crystal  symmetry  system  functional  result
Pt7Ni2  P-31m, trigonal  at 2.5 gigapascals  HSE06  density of states within about 0.2 eV of the Fermi energy 0.504 states/eV per atom; spin polarization ratio near the Fermi energy -6.29 %; maximum local spin moment 1.482 Bohr magnetons
ZrB  Cmcm, orthorhombic  -  LDA  density of states within about 0.2 eV of the Fermi energy 0.724 states/eV per atom; mean Fermi velocity ⟨vF⟩ 3.841 10⁵ m/s
Ti2WB2  P4/mbm  -  HSE06  density of states within about 0.2 eV of the Fermi energy 0.346 states/eV per atom
InP3Sb4  Cm, monoclinic  in the InB3Sb4 lattice  r²SCAN  density of states within about 0.2 eV of the Fermi energy 0.421 states/eV per atom